formula, system, theory, remark, result
"monoclinic HfO2(001) (aminated, bridging NH2: 3.8 nm⁻², bridging OH: 3.8 nm⁻²)", "reaction MoO2Cl2 → MoO2Cl(H)* + Cl* (addition of the surface's O-H to its oxo ligand, with what it took from the surface in brackets, in which further bonds part too), 1.06 nm² cell", optB88-vdW//r²SCAN+rVV10, r2SCAN+rVV10 missed its lab check on barriers; a lower path may exist; the saddle may be that of another motion; the slab has a lower form, activation barrier relative to the adsorbed state 1.09 eV; ΔETS (vs. separated reactants) -0.59 eV
OH-covered wurtzite CoO(0001) (5.7 bridging OH/nm²) as a model for the native oxide on Co, "reaction Si(nPr)(OMe)3 → Si(nPr)(OMe)2* + OMe* (Si(nPr)(OMe)3 = trimethoxy(propyl)silane), 1.40 nm² cell", rev-vdW-DF2//r²SCAN+rVV10, r2SCAN+rVV10 missed its lab check on barriers; a higher saddle may lie on the way; a lower path may exist; includes a rearrangement of the surface; this method nearly closes the oxide's gap, activation barrier relative to the adsorbed state 0.67 eV
amorphous Al2O3 surface with an OH density of 7.2 nm⁻², "reaction O-H* + SiHCl3 → O-SiCl3* + H2, 1.11 nm² cell", ωB97M-V//r²SCAN+rVV10, r2SCAN+rVV10 missed its lab check on barriers; a higher saddle may lie on the way; includes a surface proton's move; one patch of a glass that a learned potential made; other bonds change too; the slab has a lower form, activation barrier relative to the adsorbed state 0.89 eV
bare (110) face of tungsten, "reaction C8H10N* + H2O → PhNMe2 + OH* at a full inhibitor layer of N,N-dimethylaniline (bound by PhNMe2 → C8H10N* + ½ H2; 2.0 per nm²), 1.48 nm² cell", RPBE//r²SCAN+rVV10, r2SCAN+rVV10 missed its lab check on layers' densities and losses; a higher saddle may lie on the way; a lower path may exist, activation barrier relative to the adsorbed state 1.83 eV; ΔETS (vs. separated reactants) 1.85 eV
"disordered RuO2 layer on Ru(0001), with 3.8 OH per nm² (a model of ruthenium's native oxide)", "reaction Ru(chd)(CO)3 → Ru(chd)(CO)2* + CO* (Ru(chd)(CO)3 = tricarbonyl(1,3-cyclohexadiene)ruthenium), 1.57 nm² cell", RPBE//r²SCAN+rVV10, "r2SCAN+rVV10 missed its lab check on barriers; a lower, reacted state exists; its electronic state is in doubt; one patch of a glass that a learned potential made", activation barrier relative to the adsorbed state 1.47 eV
bare Co(0001), "reaction Ru(acac)3 → C15H20O6Ru* + H* (by C-H scission; Ru(acac)3 = tris(acetylacetonato)ruthenium), 1.47 nm² cell", optB88-vdW//r²SCAN+rVV10, r2SCAN+rVV10 missed its lab check on barriers; a higher saddle may lie on the way; crowded by its periodic images; the adsorbed molecule has a nearly broken bond, activation barrier relative to the adsorbed state 1.07 eV
"amorphous MoO3, OH coverage 4.1 nm⁻² (native MoOx model)", "reaction Mo(PhEt)2 → Mo(PhEt)* + PhEt (Mo(PhEt)2 = bis(ethylbenzene)molybdenum), 1.46 nm² cell", HSE06-D3(BJ)//r²SCAN+rVV10, "r2SCAN+rVV10 missed its lab check on barriers; a lower path may exist; from a constrained structure, not a true saddle; one patch of a glass that a learned potential made", activation barrier relative to the adsorbed state 0.91 eV; ΔETS (vs. separated reactants) -1.62 eV
pristine TiN(100), "reaction Hf(OtBu)4 → Hf(OtBu)3* + OtBu* (Hf(OtBu)4 = tetrakis(tert-butoxo)hafnium), 1.78 nm² cell", r²SCAN+rVV10, this method missed its lab check on barriers; crowded by its periodic images, activation barrier relative to the adsorbed state 1.93 eV; ΔETS (vs. separated reactants) -1.79 eV
"Mo(110), with half a layer of O in threefold hollows (2×1)", "reaction MoO2Cl2 → MoO2Cl* + Cl*, 1.12 nm² cell", optB88-vdW//r²SCAN+rVV10, r2SCAN+rVV10 missed its lab check on barriers; a bond of the adsorbed molecule is much longer than in the gas; a lower path may exist; its electronic state is in doubt; other bonds change too; the path was followed in a higher electronic state, activation barrier relative to the adsorbed state 0.37 eV
"Si0.5Ge0.5(100)-(2×1), with one Cl on each dimer atom", "reaction Cl* + PH2(tBu) → PH(tBu)* + HCl (PH2(tBu) = (tert-butyl)phosphine), 1.22 nm² cell", r²SCAN+rVV10, "this method missed its lab check on barriers; a lower, reacted state exists; one random arrangement of the alloy", activation barrier relative to the adsorbed state 0.76 eV
GaN(0001) surface terminated by OH on three quarters of the top Ga and by H2O on the remaining quarter, "reaction O-H* + RuO4 → O-RuO3(OH)*, 1.05 nm² cell", optB88-vdW//r²SCAN+rVV10, r2SCAN+rVV10 missed its lab check on barriers; a higher saddle may lie on the way; a lower path may exist; other bonds change too; the polar slab has an unscreened field; the slab has a lower form, activation barrier relative to the adsorbed state 1.00 eV; ΔETS (vs. separated reactants) 0.55 eV
bare (110) face of copper, "reaction Ru(tmm)(CO)3 → Ru(tmm)(CO)2* + CO* (Ru(tmm)(CO)3 = tricarbonyl(trimethylenemethane)ruthenium), 1.08 nm² cell", RPBE//r²SCAN+rVV10, r2SCAN+rVV10 missed its lab check on barriers; a higher saddle may lie on the way; the adsorbed molecule has a nearly broken bond, activation barrier relative to the adsorbed state 0.88 eV